Formula; System; Theory; Remark; ¹⁷O C_Q [MHz]
low-density amorphous InGaZnO4 (4.75 g/cm³); O atom (bonded to 1 In, 1 Ga and 1 Zn at 1.86 to 2.09 Å), defect-free, quenched sample 5; HSE06 on r2SCAN geometries; "such values missed their lab check; a learned potential made the glass"; 5.70